According to Meep, on r2SCAN+rVV10, the erbium nickel telluride Er$_{7}$Ni$_{2}$Te$_{2}$ (Imm2, no. 44) has a wire-grid polarizer extinction ratio at 248 nm of 29.3 dB and a 248 nm transmittance as a wire-grid polarizer of 44 %.
At the Meep, on r2SCAN with the gap of HSE06 level, CuCrSnS4 (Imma) shows a wire-grid polarizer extinction ratio at 248 nm of 40.9 dB and a 248 nm transmittance as a wire-grid polarizer of 43 %.
According to Meep, on r2SCAN+D4, 1T-titanium diselenide has a wire-grid polarizer extinction ratio at 248 nm of 25.6 dB and a 248 nm transmittance as a wire-grid polarizer of 46 %.
At the Meep, on r2SCAN with the gap of HSE06 level, the manganese vanadium oxide MnV$_{2}$O$_{5}$ (Cmcm, no. 63) shows a wire-grid polarizer extinction ratio at 248 nm of 14.6 dB and a 248 nm transmittance as a wire-grid polarizer of 60 %.
According to Meep, on r2SCAN+U with the gap of HSE06, TbFeO3 (R-3) has a wire-grid polarizer extinction ratio at 248 nm of 18.4 dB and a 248 nm transmittance as a wire-grid polarizer of 55 %.
According to Meep, on r2SCAN, intermetallic MgAg$_{4}$In (C2/m, no. 12) has a wire-grid polarizer extinction ratio at 248 nm of 10.6 dB and a 248 nm transmittance as a wire-grid polarizer of 36 %.
According to Meep, on r2SCAN with the gap of HSE06, the barium copper iridium oxide Ba$_{2}$CuIrO$_{6}$ (I4/m, no. 87) has a wire-grid polarizer extinction ratio at 248 nm of 4.7 dB and a 248 nm transmittance as a wire-grid polarizer of 71 %.
At the Meep, on r2SCAN+U with the gap of VASP's G0W0 from r2SCAN level, O'3-NaNiO2 (C2/m) (gap: G0W0, wavelength: 248, period: 100, width: 30, height: 150) shows a wire-grid polarizer extinction ratio at 248 nm of 15.9 dB and a 248 nm transmittance as a wire-grid polarizer of 44 %.
According to Meep, on r2SCAN, the tantalum nickel phosphide TaNiP$_{2}$ (Pnma, no. 62) has a wire-grid polarizer extinction ratio at 248 nm of 39.5 dB and a 248 nm transmittance as a wire-grid polarizer of 41 %.
At the Meep, on r2SCAN with the gap of G0W0 from r2SCAN level, SnS2 (Fd-3m) (gap: G0W0, wavelength: 248, period: 100, width: 30, height: 150) shows a wire-grid polarizer extinction ratio at 248 nm of 25.1 dB and a 248 nm transmittance as a wire-grid polarizer of 29 %.
According to Meep, on r2SCAN+D4, IrTe2 (P-3m1) has a wire-grid polarizer extinction ratio at 248 nm of 32.8 dB and a 248 nm transmittance as a wire-grid polarizer of 44 %.
According to Meep, on r2SCAN+rVV10, Sc$_{5}$GeTe$_{4}$ (R$\bar{3}$m, no. 166) has a wire-grid polarizer extinction ratio at 248 nm of 34.0 dB and a 248 nm transmittance as a wire-grid polarizer of 44 %.
According to Meep, on r2SCAN with the gap of VASP's G0W0 from r2SCAN, nickel orthotitanate (Ni$_{2}$TiO$_{4}$) (Fd$\bar{3}$m, no. 227) (gap: G0W0, wavelength: 248, period: 100, width: 30, height: 150) has a wire-grid polarizer extinction ratio at 248 nm of 14.2 dB and a 248 nm transmittance as a wire-grid polarizer of 61 %.
At the Meep, on r2SCAN level, intermetallic LaNiCd (Cmcm, no. 63) shows a wire-grid polarizer extinction ratio at 248 nm of 17.6 dB and a 248 nm transmittance as a wire-grid polarizer of 45 %.
At the Meep, on r2SCAN level, SrHf4S8 (C2/m) shows a wire-grid polarizer extinction ratio at 248 nm of 13.0 dB and a 248 nm transmittance as a wire-grid polarizer of 64 %.
According to Meep, on r2SCAN+rVV10, intermetallic ScZr$_{2}$In (P4/mmm, no. 123) has a wire-grid polarizer extinction ratio at 248 nm of 21.4 dB and a 248 nm transmittance as a wire-grid polarizer of 43 %.
According to Meep, on r2SCAN+rVV10, the bismuth indium telluride Bi$_{4}$InTe$_{7}$ (P$\bar{3}$m1, no. 164) has a wire-grid polarizer extinction ratio at 248 nm of 10.6 dB and a 248 nm transmittance as a wire-grid polarizer of 38 %.
According to Meep, on r2SCAN, LiAg6F12 (R-3) has a wire-grid polarizer extinction ratio at 248 nm of 3.3 dB and a 248 nm transmittance as a wire-grid polarizer of 54 %.